When Ti6Ni7Ga16 (Fm-3m) (temperature: 1200) is calculated with PET-MAD corrected by r2SCAN, by classical dynamics at 300 K, the linear thermal expansion at 300 K in dynamics under a potential corrected by DFT is 14.6 10⁻⁶/K.
When Ti2HfN4 (Cmcm) (temperature: 1600) is calculated with PET-MAD corrected by r2SCAN, by classical dynamics at 300 K, the linear thermal expansion at 300 K in dynamics under a potential corrected by DFT is 10.5 10⁻⁶/K.
When Mn2Ca4O7 (Cmce) (temperature: 1600) is calculated with PET-OMat corrected by r2SCAN, by classical dynamics at 300 K, the linear thermal expansion at 300 K in dynamics under a potential corrected by DFT is 15.5 10⁻⁶/K.